DFT results

We ran DFT-HSE06 on Y_Si in Si (silicon) (charge 0, spin 1/2, about C1 symmetry, nucleus: Si with 4 Si at 2.32 to 2.37 Å, 2.32 Å from the atom with the most spin) (remark: sensitive to the k-mesh; the isotropic part lacks core polarization) and found that its Fermi-contact hyperfine coupling a for silicon-29 is -30.9 MHz and its ²⁹Si anisotropic HFCC A_aniso (A∥ = A_iso + 2A_aniso) is -2.84 MHz.